First-principles data

crystal & space group & system & method & remark & result \\
\hline
Ti2Cu3 & #129 & [100]–[001] shear strain: +1.12% & DFT-PBEsol & - & magnetic moment per atom 0.06 μB per atom \\
Ni2Pd2Au3In2 & #1 & P1 ordering & HSEsol+SOC & - & average DOS within approximately ±0.4 eV of the Fermi level 0.310 states/eV per atom \\
Mg2Hg3SeTe4 & #71 & - & PET-OMat-S (machine-learned potential) & without LO-TO splitting & highest-frequency Γ mode without LO–TO splitting 203 1/cm \\
Cd2SSe & P3m1 & - & SevenNet-l3i5 (machine-learned potential) & - & volume 28.1 Å3/atom \\
VZr5C6 & #12 & - & PET-MAD-S 1.6 (machine-learned potential) & - & volume 12.4 Å3/atom \\
Cu4Zn2SiGeS8 & #5 & - & DFT-PBEsol & - & harmonic mean of the directional hole effective masses 0.535 m_e \\
KInS & Cmcm & - & B3LYP & - & computed minimum vertical band gap 1.339 eV \\
CsTiSe2 & #15 & - & B3LYP & - & largest local spin magnetic moment μ_spin 0.887 Bohr magnetons \\
Al7As3P4 & R3m & - & SevenNet-l3i5 (machine-learned potential) & - & isotropic shear modulus μ (Hill approximation) 36.58 GPa; Young's modulus E in the Hill approximation 94.76 GPa; elastic constant C11 134.6 GPa; elastic constant C12 53.58 GPa; elastic constant C13 42.81 GPa; elastic constant C33 146.1 GPa \\
Ti3NbNi2 & #123 & - & PET-OMat-S (machine-learned potential) & - & formation enthalpy -0.23 eV per atom \\
Y5O & #166 & - & DFT (LDA) & doubtful: it includes the strain energy of another functional's geometry & formation enthalpy -1.03 eV per atom \\
Mg4ZnHgAs4 & #156 & uniaxially strained by -3% along [0001] & DFT-PBEsol & - & median ħω of optical transitions 2.881 eV; elastic strain energy 5.242 meV atom⁻¹; σ (uniaxial, tension positive) -2.611 GPa \\